We ran DFT-r2SCAN on zircon-type SmAsO4 and found that its conduction-band density-of-states effective mass is 0.47 mₑ, its N_C (300 K) is 8.1e+18 per cm³, its energy separation between the two lowest conduction bands is 1.76 eV, its m_h* is 3.1 mₑ, its m_h* (DOS) is 7.2 mₑ and its 300 K effective density of valence-band states N_V is 4.9e+20 per cm³.

When SnCO3 [Pnma] is calculated with r²SCAN+rVV10, the conduction-band density-of-states effective mass is 2.1 mₑ, the N_C (300 K) is 7.7e+19 per cm³, the energy separation between the two lowest conduction bands is 0.33 eV, the m_h* is 1.7 mₑ, the m_h* (DOS) is 4.3 mₑ and the 300 K effective density of valence-band states N_V is 2.3e+20 per cm³.

We ran DFT-r2SCAN on Rh4FeCoS8 [F-43m] and found that its conduction-band density-of-states effective mass is 2.3 mₑ, its N_C (300 K) is 8.7e+19 per cm³, its E(next same-spin CB) − E(lowest CB) is 0.00 eV, its exchange splitting between the conduction band minima of the two spin channels is 0.06 eV, its m_h* is 1.5 mₑ and its m_h* (DOS) is 3.2 mₑ.

When Nb2O3 [R-3] is calculated with DFT-r2SCAN, the conduction-band density-of-states effective mass is 17 mₑ, the N_C (300 K) is 1.7e+21 per cm³, the energy separation between the two lowest conduction bands is 0.00 eV, the m_h* is 1.1 mₑ, the m_h* (DOS) is 1.1 mₑ and the 300 K effective density of valence-band states N_V is 2.9e+19 per cm³.

We ran r²SCAN+U on NaSr2UF8 [I4/mmm] and found that its conduction-band density-of-states effective mass is 0.33 mₑ, its N_C (300 K) is 4.8e+18 per cm³, its E(next same-spin CB) − E(lowest CB) is 0.66 eV, its exchange splitting between the conduction band minima of the two spin channels is 0.11 eV, its m_h* (DOS) is 48 mₑ and its 300 K effective density of valence-band states N_V is 8.4e+21 per cm³.

We ran r²SCAN+rVV10 on C11H13N3O3 [P21] and found that its conduction-band density-of-states effective mass is 11 mₑ, its N_C (300 K) is 8.7e+20 per cm³, its energy separation between the two lowest conduction bands is 0.00 eV, its m_h* is 13 mₑ, its m_h* (DOS) is 10 mₑ and its 300 K effective density of valence-band states N_V is 8e+20 per cm³.

We ran r²SCAN+rVV10 on Sn3SrSe4 [Pm] and found that its conduction-band density-of-states effective mass is 0.44 mₑ, its N_C (300 K) is 7.4e+18 per cm³, its energy separation between the two lowest conduction bands is 0.27 eV, its m_h* is 0.27 mₑ, its m_h* (DOS) is 0.40 mₑ and its 300 K effective density of valence-band states N_V is 6.2e+18 per cm³.

When V2GdK2RbO8 [P-3m1] is calculated with DFT-r2SCAN, the conduction-band density-of-states effective mass is 1.6 mₑ, the N_C (300 K) is 5.1e+19 per cm³, the E(next same-spin CB) − E(lowest CB) is 0.00 eV, the exchange splitting between the conduction band minima of the two spin channels is 0.12 eV, the m_h* is 5.0 mₑ and the m_h* (DOS) is 12 mₑ.

We ran r²SCAN+rVV10 on Rb2SrPbCl6 [P21/c] and found that its conduction-band density-of-states effective mass is 1.6 mₑ, its N_C (300 K) is 4.9e+19 per cm³, its energy separation between the two lowest conduction bands is 0.00 eV, its m_h* is 2.4 mₑ, its m_h* (DOS) is 3.3 mₑ and its 300 K effective density of valence-band states N_V is 1.5e+20 per cm³.

We ran r²SCAN+rVV10 on Ac3Na4SbS8 [R-3m] and found that its conduction-band density-of-states effective mass is 0.75 mₑ, its N_C (300 K) is 1.6e+19 per cm³, its energy separation between the two lowest conduction bands is 0.79 eV, its m_h* is 0.89 mₑ, its m_h* (DOS) is 3.2 mₑ and its 300 K effective density of valence-band states N_V is 1.4e+20 per cm³.

When NbAgRb2Se4 [Fddd] is calculated with r²SCAN+rVV10, the conduction-band density-of-states effective mass is 4.8 mₑ, the N_C (300 K) is 2.7e+20 per cm³, the energy separation between the two lowest conduction bands is 0.00 eV, the m_h* is 1.4 mₑ, the m_h* (DOS) is 2.6 mₑ and the 300 K effective density of valence-band states N_V is 1e+20 per cm³.

When AgSiF5 [C2/c] is calculated with DFT-r2SCAN, the conduction-band density-of-states effective mass is 0.62 mₑ, the N_C (300 K) is 1.2e+19 per cm³, the energy separation between the two lowest conduction bands is 2.96 eV, the m_h* is 21 mₑ, the m_h* (DOS) is 20 mₑ and the 300 K effective density of valence-band states N_V is 2.3e+21 per cm³.

When C2H8AsNO6 [P21/c] is calculated with r²SCAN+rVV10, the conduction-band density-of-states effective mass is 0.88 mₑ, the N_C (300 K) is 2.1e+19 per cm³, the energy separation between the two lowest conduction bands is 0.00 eV, the m_h* is 16 mₑ, the m_h* (DOS) is 7.9 mₑ and the 300 K effective density of valence-band states N_V is 5.6e+20 per cm³.

When ScNaTe2 [R-3m] is calculated with r²SCAN+rVV10, the conduction-band density-of-states effective mass is 1.9 mₑ, the N_C (300 K) is 6.7e+19 per cm³, the energy separation between the two lowest conduction bands is 1.13 eV, the m_h* is 0.41 mₑ, the m_h* (DOS) is 0.96 mₑ and the 300 K effective density of valence-band states N_V is 2.4e+19 per cm³.

We ran DFT-r2SCAN on VHO [F-43m] and found that its conduction-band density-of-states effective mass is 4.8 mₑ, its N_C (300 K) is 2.7e+20 per cm³, its E(next same-spin CB) − E(lowest CB) is 0.00 eV, its exchange splitting between the conduction band minima of the two spin channels is 0.05 eV, its m_h* is 0.95 mₑ and its m_h* (DOS) is 1.9 mₑ.

We ran DFT-r2SCAN on PtPdBaO6 [P312] and found that its conduction-band density-of-states effective mass is 4.2 mₑ, its N_C (300 K) is 2.2e+20 per cm³, its E(next same-spin CB) − E(lowest CB) is 0.00 eV, its m_h* is 7.6 mₑ, its m_h* (DOS) is 12 mₑ and its 300 K effective density of valence-band states N_V is 1e+21 per cm³.